Calculated properties

Task: estimate the DFT (PBEsol) result for a neutral O vacancy (next to 1 B and 1 P) in SrBPO5 (P3121) (24-atom cell).
Answer: calculated max. energy gap near EF 5.038 eV and calculated energy separation between the highest filled and lowest empty states 5.038 eV

Q: What does hybrid DFT (HSE06) give for monoclinic HfZr₃Pt₄Ga₂Bi₂ (C2)?
A: The volume per atom is 21.1 Å³ per atom.

Task: estimate the DFT (PBEsol) result for a neutral vacant Ni site (VNi) (6-fold site) in trigonal Ni₂AgAl₃ (P3m1) (24-atom cell).
Answer: electronic DOS in a window of about ±0.4 eV centered on the Fermi energy 0.503 states/eV per atom

Q: What does DFT (PBEsol) give for tetragonal MnAg₃S₄(100) surface (I-42m) (5.6 Å film)?
A: The surface energy per unit area is 0.47 J/m².

Q: What does DFT (PBEsol) give for neutral antisite Sc on the Fe sublattice (ScFe) in cubic ScMnFe₄ (F-43m) (24-atom cell, from the pure elements)?
A: The formation energy is 1.21 eV.

Q: What does DFT (LDA) give for Pt2Co3Ni2Al7 (P2/m)?
A: The net magnetization is 0.10 μB/atom.

Q: What does DFT (r2SCAN) give for Mn substituting for Cr in CrCuAl2 (P4/mmm) (1 in 8)?
A: The a-axis lattice constant is 4.069 Å, the lattice constant c is 3.252 Å, the mean dopant-site bond length (CN = 12) is 2.692 Å and the volume change per atom is 0.370 %.

Task: estimate the optPBE-vdW result for hexagonal YGaO₃ (P6₃cm).
Answer: E_form -2.97 eV/atom

Q: What does MS2 give for Cs3KAu4 (Im-3m) (remark: doubtful: the gap is so narrow that the bands may be inverted)?
A: The me* is 0.26 mₑ.

Task: estimate the hybrid DFT (HSE06) result for rhombohedral Ba₂PdAu₆Si(10-10) surface (R-3m) (7.6 Å film).
Answer: calculated band gap 0.00 eV

Q: What does DFT (r2SCAN) give for orthorhombic FePt₂Cu (Pmmm)?
A: The electronic DOS in a window of about ±0.4 eV centered on the Fermi energy is 0.495 states/eV per atom and the highest spin magnetic moment among all atomic sites is 3.514 μ_B.

Q: What does TM give for a neutral vacant Ba site (VBa) in tetragonal Ba₂Au₄AgSi₃ (P-4m2) (30-atom cell, from the pure elements) (remark: doubtful: it includes the strain energy of another functional's geometry)?
A: The formation energy is 4.19 eV.